Computed values

## Co₃Ir (space group No. 71)
PBEsol results
average volume per atom: 12 A^3/atom

## SrPbCr₂O₈ (space group No. 119)
PET-OMAD-S (machine-learned potential) results
remark: without LO-TO splitting
ω_max(Γ): 885 cm⁻¹

## Ni3N (space group P6322), -2% uniaxial strain along [11-20]
PET-MAD-S 1.6 (machine-learned potential) results
strain energy per atom: 2.306 meV per atom
axial stress under uniaxial loading (tensile positive): -3.832 GPa

## Ca2CuGe2 (space group C2/m), +1% uniaxial strain along [100], other dimensions held
PET-OMat-S (machine-learned potential) results
strain energy per atom: 0.616 meV per atom
axial stress under uniaxial loading (tensile positive): 0.905 GPa

## MgPd₆In (space group No. 123)
PET-OMAD-S (machine-learned potential) results
shear modulus (VRH average): 40.37 GPa
Young's modulus (Voigt–Reuss–Hill average): 111.2 GPa
elastic stiffness constant C11: 172.5 GPa
elastic stiffness constant C12: 137.9 GPa
elastic stiffness constant C13: 140.9 GPa
elastic stiffness constant C33: 170.8 GPa

## HfZrSnTe6 (space group P3m1), +0.8% biaxial strain in the (11-20) plane
rev-vdW-DF2 results
density of electronic states g(E) within roughly 0.2 eV on either side of the Fermi level: 0.344 states/eV per atom
strain energy per atom: 0.624 meV per atom
⟨σ_∥⟩ (tension positive): 0.414 GPa

## RbIF (space group I4/mmm)
EV93 results
calculated min. direct gap: 1.980 eV

## CoAu3C6N6 (space group P-31m)
MS1 results
effective mass of electrons: 1.56 m₀

## Mg5AgIn (space group P4/mmm)
r²SCAN results
heat of formation: -0.1 eV atom⁻¹

## ThCr2Si2-type BaRh₂As₂
WC results
density of electronic states g(E) within roughly 0.2 eV on either side of the Fermi level: 0.682 states/eV per atom

## CdSe (space group P63/mmc)
PBEsol+SOC results
density of electronic states g(E) within roughly 0.2 eV on either side of the Fermi level: 0.051 states/eV per atom

## Ga₇N₃As₃Sb (space group No. 44), +1% uniaxial strain along [100]
PBEsol results
strain energy per atom: 0.420 meV per atom
axial stress under uniaxial loading (tensile positive): 0.691 GPa